DFT results

At the PBE0-D3(BJ)//ωB97X-D3(BJ) level, the gas-phase dissociation PtMe3(NH2) → PtMe2(NH2) + CH3 (remark: not checked against measurements) shows a ΔE_diss(0 K) of 1.93 eV. According to PBEsol, α-In₂Se₃-type monolayer Al₂Se₂Te (Se-Al-Se-Al-Te, bottom to top) (reversed form (fourfold metal above) on the polar form's lattice, polar form being the one with its fourfold metal below) (remark: not checked against measurements) has an electrostatic potential jump across the slab, top minus bottom vacuum of 1.813 V. According to HSE06, interstitial H in amorphous In-Ge oxide (In:Ge = 5:1) (remark: a learned potential made the glass; not checked against measurements; the RPA puts such levels lower in energy; some of its traps are shallow in r2SCAN, and may ionise in a larger cell) has a sample-to-sample standard deviation of the ε(+1/-1) charge transition level, each charge state at its most stable site of 0.17 eV. According to HSE06//r2SCAN+rVV10, the reaction HCl(g) → HCl(surface, split or whole) on α-quartz SiO2(10-10) with 7.6 vicinal silanols per nm², after adsorbing 4.6 HCl per nm² (surface unit cell of 1.31 nm²) (remark: not checked against measurements) has an average ΔE of reaction over the coverage range from zero to the present coverage of -0.21 eV and an avg. reaction energy, initial coverage 3.1 nm⁻², final coverage as stated of -0.22 eV. At the HSE06 on r2SCAN geometries level, an O atom (bonded to 3 Ga at 1.86 to 1.99 Å) in amorphous In-Ga-Zn oxide (In:Ga:Zn = 1:4:1) (defect-free, quenched sample 7) (remark: such values missed their lab check; a learned potential made the glass) shows a C_Q (e²qQ/h) of ¹⁷O of 6.17 MHz. According to RPBE on rescaled PBEsol geometries, the Mn solute atom at the (0001) surface of hexagonal Ru (space group #194) (unreconstructed vicinal (011̄9) surface with alternating A and B steps, mean terrace width 10.5 Å, Mn adatom attached to the close-packed B step (triangular microfacet), one Mn per 8.1 Å of step length) has an atomic magnetic moment of manganese of 3.7 Bohr magnetons. According to DD-r2SCAN, the complex formed by a substitutional boron atom and a substitutional sulfur atom in diamond cubic Si (spin magnetic moments of 0 and 1 μB in charge states +1 and 0, respectively) (remark: such barriers missed their lab check, and real ones can be far lower) has a non-radiative electron-capture barrier by Marcus theory, starting from charge state +1 of 0.62 eV. According to harmonic transition-state theory on optB88-vdW//rev-vdW-DF2, the reaction CH3CH(CH3)OH* → CH3C(CH3)OH* + H* on Rh(111) precovered with 1.3 hfac per nm² (1.57 nm² cell, hfac: hexafluoroacetylacetonate) (remark: the same calculation in rev-vdW-DF2 missed its lab check on clean surfaces' barriers; may be too fast, as any rise to the separated fragments isn't counted) has a log₁₀ of the forward rate constant kf (s⁻¹) at 200 °C of 3.3, a log₁₀ of the forward rate constant kf (s⁻¹) at 300 °C of 5.1 and a log₁₀ of the forward rate constant kf (s⁻¹) at 400 °C of 6.3. At the r2SCAN-D4//ωB97X-D3(BJ) level, gaseous TaOI (name: iodooxotantalum) (remark: not checked against measurements; a ground state's spin is unsure; lacks much of the ion's spin-orbit lowering) shows an electron affinity (adiabatic) of 1.83 eV. According to harmonic transition-state theory on r2SCAN+rVV10//rev-vdW-DF2, the reaction H2* → 2 H* on Si-terminated IrSi(011) (axes b < a < c) precovered with 15.3 Si per nm² (1.57 nm² surface supercell) (remark: the same calculation in rev-vdW-DF2 missed its lab check on clean surfaces' barriers; the surface itself rearranges; the layer is metastable) has a log10 of the site-normalized backward rate constant in s⁻¹ at unit coverages, 300 °C of -6.6. At the r2SCAN+rVV10 on rev-vdW-DF2 geometries level, an ordered monolayer of the thiol C8H18S (R-SH → RS* + ½ H2, R = octyl) on pristine (111) facet of Al (3.63 molecules/nm², 1 per cell) (remark: this kind of calculation missed its lab check; such changes were mostly too negative; a thicker slab binds a little more weakly) shows a ΔΦ of -0.93 eV. At the HSE06 on r2SCAN geometries level, a Ga atom (neighbours O at 1.82, 1.86 and 1.86 Å; H at 1.61 Å; nearest metal Ga at 3.02 Å; 1.61 Å from the defect) at an O vacancy holding one H (charge -1; as H on metal; the missing O was bonded to 3 Ga; nearest metals Ga at 1.9 Å, Ga at 2.1 Å, Ga at 2.4 Å, Ga at 2.7 Å and Ga at 3.4 Å) in a-In-Ga-O (cation ratio In:Ga = 1:2) (remark: such values missed their lab check; a learned potential made the glass; it may ionize in a larger cell; metals trap two of the electrons, and in HSE06 such forms are almost never as stable as charge +1) shows a ⁷¹Ga quadrupole coupling constant (C_Q) of 12.7 MHz and a η (EFG) of 0.78. According to DD-r2SCAN, La on Al's site next to Y on Al's site in α-Al2O3 (space group R-3c) (in its lowest form at each charge) (remark: the supercell may bias an open shell's anisotropy; not checked against measurements) has a lowest principal value of the elastic dipole tensor for q = +2, EF = E_VBM (positive = expansive) of 49.2 eV, an elastic dipole P_mid (intermediate eigenvalue, positive for outward expansion of the crystal), charge +2, EF = VBM of 52.8 eV and a largest eigenvalue of the defect force-dipole tensor at charge +2, with the Fermi level at the valence band edge (positive when the defect expands the lattice) of 61.0 eV. According to r²SCAN, Cl substituting for Co at the coincidence interface of Si-terminated CoSi2(111) with N-terminated wurtzite AlN(000-1) (solute at an Co site, 1.5 Å from the interface plane, 1.10 nm² of interface per solute atom, matching 9:13 surface unit cells, rotated 13.9°, AlN at 0.7% and 0.7% strain) (remark: not checked against measurements; an idealized interface, with no sites tried inside the AlN; may depend strongly on the coverage) has an E_seg relative to a substitutional site in bulk CoSi₂ (negative if bound) of -0.47 eV. According to HSE06, a vacant O site with 2 neighboring Hf exchanged for 2 La near the boundary between an amorphous HfO₂ film and the underlying amorphous SiO₂ (2.7 Å into the a-HfO₂ from interface 1) (remark: one site in one model; includes a wider rearrangement of the stack; involves a charge at which the stack's own anions bond to each other; this method missed its lab check) has a thermodynamic transition level ε(+2/0) relative to the valence band maximum of amorphous HfO₂ of 1.29 eV. According to ωB97M-V//ωB97X-D3(BJ), gaseous Co((CH3)3CNH)(CO)3 (remark: a ground state's spin is unsure) has a singlet–triplet splitting E(S) − E(T) of 26.3 kJ/mol. According to PBEsol (partly with r2SCAN force constants) + T-matrix and Boltzmann transport, a sulfur substitutional on oxygen in β-Ga₂O₃ (off-site S on a threefold O site with two octahedral Ga neighbors, q = +2, 1×10²⁰ cm⁻³ defects, no phonon scattering by free carriers, averaged over crystal directions) (remark: the same calculation in r2SCAN missed its lab check on dopants that give free carriers) has a κL (300 K, defect mass perturbation only) of 16.8 W/(m K). According to rev-vdW-DF2, the reaction RhCl3* → RhCl2* + Cl* on Si-terminated MnP-type RhSi(011) (axes b < a < c) precovered with 20.2 Rh per nm² (1.58 nm² cell) (remark: this method missed its lab check on clean surfaces' barriers; the saddle is mainly another motion than the bond's breaking) has an ETS relative to the gas-phase reactant of -6.02 eV. At the HSE06 level, the complex formed by an aluminum substitutional on silicon and a germanium substitutional on silicon in 4H-SiC (4H polytype, charge 0, spin 1/2, on the hexagonal site of Si and the hexagonal site of Si, about C1 symmetry, nucleus: Si with 4 C at 1.88 to 1.89 Å, 7.88 Å from the atom with the most spin) (remark: probably depends on the cell's size) shows a Voronoi spin population of the atom of 0.007 electrons, an integrated s spin density inside the atomic PAW sphere of -0.002 electrons, a p-orbital spin population in the atom's PAW sphere of 0.004 electrons and an integrated d spin density inside the atomic PAW sphere of 0.006 electrons. At the r2SCAN ΔSCF level, an N atom (bonded to 6 Ta at 2.17 to 2.30 Å; 3.1 Å from the defect's centre; 2.2 Å into the electrode from the electrode's other outer plane) at an N vacancy (4.4 Å into the electrode from the electrode's outer plane) in a stack of amorphous HfO2 between TaN(001) electrodes with 4.8 more O per nm² (remark: atoms' shifts narrowly missed their lab check; one small model of the interface; the stack has a lower, rebuilt form) shows a N 1s core-level shift relative to the same atom in the defect-free structure of -0.17 eV. At the PBE0-D3(BJ)/SMD//B3LYP-D4 level, the aqueous cleavage of the Si-O bond of SiF2-O in the ring SiF2O(SiH2O) (a cluster model of strained SiO2) by water (helped by H3PO4) (3 further explicit waters, etchant at 1 mol/L, associative path) (remark: this method missed its lab check; in ωB97M-V/SMD it lies below a neighboring minimum, so is no barrier from that side) shows a Gibbs free energy ΔG at 25 °C of the second transition state, involving cleavage of the Si–O bond and 2 hydrogen transfers, referenced to infinitely separated reactants of -36.8 kJ/mol. At the rev-vdW-DF2 level, the transition-state structure for F diffusing into CoSi(100) (Co/Si termination) (1.3 F atoms per nm², between the lowest-energy site up to 2.15 Å below the surface and the lowest-energy site 2.15–4.3 Å below it) (remark: the saddle leads to a state with a displaced host atom) shows a frozen-host vibration frequency of the fluorine atom for the softer of its two modes transverse to the path of 219 cm-1 and a ν⊥(F) (higher of two modes perpendicular to the path, fixed host) of 529 cm-1. At the HSE06 ΔSCF on r2SCAN+rVV10 geometries level, a C atom (in CH3; bonded to 3 H, and to Ge of the surface; one of 2 alike) of the adsorbed product of the step AlMe2* → AlMe* + Me* (earlier: AlMe3 monomer dissociates at its bond to Me) on bare Ge(100), with buckled dimers (p(2×2)) (coverage 0.78 per nm²) (remark: not checked against measurements; the product may have lower forms) shows a C 1s binding energy shift relative to C bonded to 3 H and Al in gas-phase trimethylaluminum of -0.89 eV. According to r²SCAN, cleavage along the (101) plane of tetragonal TiAl₃ (space group #139) (D0_22 structure, stepped cleavage in a 5.06 × 7.40 Å cell, γ = 73°) (remark: not checked against measurements; r2SCAN probably overstates the clean faces' magnetism) has a Griffith work of fracture after relaxation (both fracture surfaces together, lowest-energy structure identified by r2SCAN) of 3.76 J/m2.